Task: estimate the r2SCAN result for ZnAl2S4 (space group I-4).
Answer: mean Bader charge (Zn) 0.97 e, mean Bader charge (Al) 2.35 e and mean Bader charge (S) -1.42 e